Computed values

1. YTeF (space group #194): TPSSh theoretical minimum direct band gap 1.669 eV
2. W3Ir (space group #223): HSE06 atomic volume 15.4 Å³ per atom
3. Cd2HgZnSeTe3 (space group #25): GGA-PBEsol bulk elastic modulus 46 GPa
4. K2TlPO4 (space group #44), biaxial ε∥ = +1.5%, (001) plane: HLE17 (remark: doubtful) reciprocal of the direction-averaged inverse hole effective mass 1.942 m₀
5. Sn2GeSi5 (space group Amm2): GGA-PBEsol lowest optical phonon frequency at Γ (imaginary shown as negative) 51.08 cm⁻¹
6. TbNiC2 (space group #38): PBEsol+SOC N(E) within ~0.2 eV of EF 2.103 states/eV per atom, max. atomic spin moment ms 5.685 Bohr magnetons, max. abs. orbital moment on a single atom 1.638 Bohr magnetons
7. SrGeH6 (space group R-3m): HSE06 bulk elastic modulus 40 GPa
8. Cu4PdSn (space group #5): GGA-PBEsol N(E) within ~0.2 eV of EF 0.331 states/eV per atom
9. MgPb2ZnSe4 (space group #82): HSE06 theoretical band gap 1.58 eV
10. HfNi2Al5 (space group #139), biaxial ε∥ = -4.5%, (001) plane: HSE12s N(E) within ~0.2 eV of EF 0.198 states/eV per atom
11. LiTaO2 (space group #156), P3m1 ordering, 25% unlike pairs: AM05 theoretical band gap 0.00 eV
12. Ge4S3Se (space group Pmm2): rev-vdW-DF2 atomic volume 20.9 Å³ per atom